With GGA-PBEsol, we obtain for neutral Cr on the W site in PtCr2WN [#123] (supercell of 40 atoms) a DOS within ~0.4 eV of EF of 0.936 states/eV per atom, a degree of spin polarisation around EF of 1.56 %, a net magnetic moment of the simulation cell (spin only) of 1.319 Bohr magnetons and a largest local magnetic moment (spin contribution) of 1.517 Bohr magnetons.

Calculations on a (110) slab of B2 IrSc [#221] (film 6.8 angstroms in thickness) with HSE yield a work function Φ of 4.31 eV.